We ran r²SCAN on the (001) surface of Mo2Ge3 (space group C2/m) (8.0 Å film) and found that its N(E) within ~0.2 eV of E$_{F}$ is 0.771 states/eV per atom.